Calculated properties

formula, symmetry, functional, binding energy of chains [meV/Å]
pentafluorophenylsilver (AgC₆F₅), Cmcm, r2SCAN+rVV10, 252
Ga2GeBr8, C2/m, rev-vdW-DF2, 145